Computed values

Q: What does HSE06 give for PbCdPAs (R3m, No. 160) (using the CdSnPAs cell parameters)?
A: The computed E_gap is 0.00 eV.

Q: What does WC give for HfRuRhIn (F-43m)?
A: The computed E_gap is 0.00 eV.

Q: What does HSEsol give for SnSe (I4/mmm) (at 2 GPa)?
A: The computed E_gap is 0.00 eV.
When SnSe (orthorhombic distorted rock salt) at ambient pressure is measured, the band gap is 0.9 eV (300 K, indirect).

Q: What does GFN1-xTB (tight binding) give for MoTiS3Se (P3m1, No. 156) (ε_[11-20] = +0.75%, uniaxial) (remark: doubtful: it relaxed to a cell whose proportions differ from the given one's by over 8%)?
A: The computed E_gap is 0.00 eV.